Computed values

When the gas-phase dissociative ionization e⁻ + InHI2 → InI2⁺ + H + 2 e⁻ is calculated with CCSD(T)//ωB97X-D3(BJ) (remark: not checked against measurements), the minimum energy thermochemically required for the reaction at 0 K is 10.06 eV.
We ran CCSD(T)//ωB97X-D3(BJ) on the gas-phase dissociative electron attachment e⁻ + SiCl(NMe2) → Si(NMe2) + Cl⁻ (remark: not checked against measurements) and found that its minimum energy thermochemically required for the reaction at 0 K is 0.95 eV.